First-principles data

Fe9 Si1 Sn2 (space group No. 71); DFT (PBEsol); mean distance from Si to its 8 nearest neighbours: 2.389 Å
Ge5 Si3 Zr4 (space group No. 8); r2SCAN meta-GGA; mean distance from Si to its 8 nearest neighbours: 2.761 Å; mean distance from Ge to its 8 nearest neighbours: 2.774 Å